First-principles data

[HSE06 on r²SCAN geometries] amorphous InGaZnO4, O atom (neighbours Ga at 1.84 Å (which has 4 O), In at 2.06 Å (4 O), In at 2.22 Å (6 O); 2.46 Å from the defect) at an O vacancy (charge +2; the missing O was bonded to 2 In and 1 Ga; nearest metals Ga at 2.1 Å, In at 2.5 Å, In at 2.5 Å, Ga at 2.6 Å and Ga at 3.3 Å) (remark: such values missed their lab check; a learned potential made the glass): nuclear quadrupole coupling constant C_Q of ¹⁷O = 5.78 MHz, asymmetry η_Q of the quadrupole coupling tensor = 0.16
[DFT-r2SCAN] amorphous phase of In-Ga-Zn-O with 2:1:1 cation stoichiometry, O atom (bonded to 3 In; to 4 In without the defect; 2.53 Å from the defect) at interstitial H (charge -1; as a hydroxyl; nearest metals Ga at 2.5 Å, Ga at 2.6 Å, In at 2.7 Å, In at 2.7 Å and In at 2.8 Å) (remark: such values missed their lab check; a learned potential made the glass; metals trap two of the electrons, and in HSE06 such forms are almost never as stable as charge +1; includes a lasting rearrangement of the glass; the sign means little, as η is near 1): nuclear quadrupole coupling constant C_Q of ¹⁷O = 4.23 MHz, asymmetry η_Q of the quadrupole coupling tensor = 0.92